DFT results

According to DFT-r2SCAN, monoclinic Ti2ZrCaO7 (space group C2) has an energy above hull of 58 meV/atom, a cohesive energy of 6.81 eV/atom and a density of 3.64 g/cm³.